r2SCAN+rVV10 run on a free-standing (111) film of 6 cation layers cut from polar orthorhombic (Pca21) Hf0.5Zr0.5O2, polar axis c, Hf and Zr in alternate planes, bare (remark: not checked against measurements; the k-mesh can miss a band edge) finished: ionization energy I at the face with positive polarization charge = 4.91 eV, IP on the negative side of the polarization = 7.21 eV, χ (P⁺ surface) = 2.50 eV, EA of the negatively polarized surface = 4.80 eV, calculated electronic band gap (counting any surface states) = 2.41 eV
one-shot HSE06 on r2SCAN+rVV10 orbitals and geometries run on freestanding HfO2 membrane with (100) faces and 2 cation layers, derived from the polar oIII polymorph (Pca2_1), polar axis c, with 2 H2O taken up on each face per 25 Å² cell (remark: this method missed its lab check; sensitive to the arrangement of H; the k-mesh can miss a band edge) finished: mean bulk-based ionization potential (IP) of the top and bottom surfaces = 6.85 eV